First-principles data

r2SCAN with a full core hole gives an O atom (neighbours Ga at 1.83 Å (which has 4 O), Ga at 1.85 Å (5 O), Ga at 1.89 Å (5 O)) in amorphous Ga2O3 (defect-free, quenched sample 7, 1 eV broadening, energy scale calibrated to ZnO's measured peak) (remark: such values missed their lab check; a learned potential made the glass) an onset of the O K-edge absorption (where the cross-section reaches 0.25 Mb) of 533.04 eV, a centroid of the O K-edge absorption (over 528 to 548 eV) of 539.58 eV, a peak energy of the O K-edge absorption (1st of 3 peaks) of 534.4 eV, a peak energy of the O K-edge absorption (2nd of 3 peaks) of 537.0 eV and a peak energy of the O K-edge absorption (3rd of 3 peaks) of 547.0 eV.